DFT results

Calculations on an O atom (bonded to 1 In, 1 Ga and 1 Zn; 2.74 Å from the defect) at an O vacancy holding one H (charge +1; as H on metal; the missing O was bonded to 2 In, 1 Ga and 1 Zn; nearest metals Ga at 1.8 Å, In at 2.2 Å, In at 2.3 Å, Zn at 2.4 Å and In at 3.6 Å) in amorphous InGaZnO4 (cooled at 270 K/ps) with r²SCAN (remark: not checked against measurements; a learned potential made the glass; without the cell's charged background, about 0.2 eV higher per unit of positive charge; with the core hole its sign may differ) yield an initial-state O 1s core-level shift (CLS) from the mean O binding energy in the defect-free film of -0.20 eV and a ΔEB(O 1s, initial state) with respect to the same site in the defect-free cell of 0.08 eV.